Calculated properties

The point defect Cl_O in low clinoenstatite MgSiO3 (site 4e at 0.13 0.02 0.74) was studied in r²SCAN with HSE06 band edges, where its unpaired-electron count n_unp at a net charge of +1 equals 0.00, its unpaired-electron count n_unp at a net charge of 0 equals 1 and its unpaired-electron count n_unp at a net charge of -1 equals 0.00. The point defect Li_Zn in SnZn2O4 (space group Cmmm, No. 65) was studied in r²SCAN with HSE06 band edges (remark: further charges may be stable), where its unpaired-electron count n_unp at a net charge of 0 equals 1 and its unpaired-electron count n_unp at a net charge of -1 equals 0.00. The point defect Cl_O in La2SiO5 (space group C2/c, No. 15) (site 4e at 0 0.25 0.25) was studied in r²SCAN with HSE06 band edges (remark: further charges may be stable), where its unpaired-electron count n_unp at a net charge of +1 equals 0.00 and its unpaired-electron count n_unp at a net charge of 0 equals 1. Within r²SCAN with HSE06 band edges, the point defect La_Sr in Au2SrO4 (space group I4_1/a, No. 88) (remark: further charges may be stable) is found to have an unpaired-electron count n_unp at a net charge of +1 of 0.00 and an unpaired-electron count n_unp at a net charge of 0 of 1. Within r²SCAN with HSE06 band edges, the point defect Si_As in NASICON-type NaHf2As3O12 (remark: further charges may be stable) is found to have an unpaired-electron count n_unp at a net charge of 0 of 1 and an unpaired-electron count n_unp at a net charge of -1 of 0.00. The point defect Cl_O in gurimite (V2Ba3O8) (site 6c at 0 0 0.33) was studied in r²SCAN with HSE06 band edges (remark: further charges may be stable), where its unpaired-electron count n_unp at a net charge of +1 equals 0.00 and its unpaired-electron count n_unp at a net charge of 0 equals 1. The point defect H_i in CaSe2O5 (space group Pbca, No. 61) was studied in r²SCAN with HSE06 band edges, where its unpaired-electron count n_unp at a net charge of +1 equals 0.00, its unpaired-electron count n_unp at a net charge of 0 equals 1 and its unpaired-electron count n_unp at a net charge of -1 equals 0.00. Within r²SCAN with HSE06 band edges, the point defect Eu_Sr in WSrBa2O6 (space group R-3, No. 148) (remark: Its formation energy is below zero at every Fermi level, so either the crystal takes up this defect in bulk, or a competing phase that would limit it isn't listed) is found to have an unpaired-electron count n_unp at a net charge of +3 of 4, an unpaired-electron count n_unp at a net charge of +2 of 5, an unpaired-electron count n_unp at a net charge of +1 of 6 and an unpaired-electron count n_unp at a net charge of 0 of 7.